monoclinic Ca₃Pd₂Au₇ (space group #12) | PBEsol (remark: doubtful: it relaxed to a cell whose proportions differ from the given one's by over 8%; without LO-TO splitting) | highest-frequency Γ mode without LO–TO splitting 215 1/cm
Au2SnSb (space group R-3m) | PET-OMAD-S (machine-learned potential) (remark: without LO-TO splitting) | highest-frequency Γ mode without LO–TO splitting 119 1/cm
Ta3VW4 (space group P4/mmm) | PBEsol (remark: without LO-TO splitting) | highest-frequency Γ mode without LO–TO splitting 300 1/cm
monoclinic MgPb₂I₆ (space group #12) | MACE-MPA-0+D3(BJ) (machine-learned potential) (remark: without LO-TO splitting) | highest-frequency Γ mode without LO–TO splitting 213 1/cm
cubic Ta₂MnFe (space group #225) | PBEsol (remark: without LO-TO splitting) | highest-frequency Γ mode without LO–TO splitting 259 1/cm
AuInSb (space group F-43m) | PET-OMat-S (machine-learned potential) (remark: without LO-TO splitting) | highest-frequency Γ mode without LO–TO splitting 91 1/cm
tetragonal MgHfZrPd (space group #99) | PBEsol (remark: without LO-TO splitting) | highest-frequency Γ mode without LO–TO splitting 264 1/cm
hexagonal CaPt₂In (space group #194) | PBEsol (remark: without LO-TO splitting) | highest-frequency Γ mode without LO–TO splitting 225 1/cm
Y5Au4Al (space group P4/mmm) | PBEsol (remark: without LO-TO splitting) | highest-frequency Γ mode without LO–TO splitting 233 1/cm
orthorhombic Y₃Pt₂Si₃ (space group #63) | PBEsol (remark: without LO-TO splitting) | highest-frequency Γ mode without LO–TO splitting 351 1/cm
tetragonal SrMg₂AuGa (space group #107) | PET-OMAD-S (machine-learned potential) (remark: without LO-TO splitting) | highest-frequency Γ mode without LO–TO splitting 252 1/cm
rhombohedral Pd₂CuIn₄ (space group #166) | SevenNet-l3i5 (machine-learned potential) (remark: without LO-TO splitting) | highest-frequency Γ mode without LO–TO splitting 206 1/cm
trigonal InMnGaF₆ (space group #149) | PET-OMat-S (machine-learned potential) (remark: without LO-TO splitting) | highest-frequency Γ mode without LO–TO splitting 469 1/cm
CaAg2Zn2 (space group I4/mmm) | PET-MAD-S 1.6 (machine-learned potential) (remark: without LO-TO splitting) | highest-frequency Γ mode without LO–TO splitting 213 1/cm
Ti2NbZn (space group I4/mmm) | PBEsol (remark: without LO-TO splitting) | highest-frequency Γ mode without LO–TO splitting 276 1/cm
tetragonal PbSn₂SSe₂ (space group #139) | PBEsol (remark: without LO-TO splitting) | highest-frequency Γ mode without LO–TO splitting 138 1/cm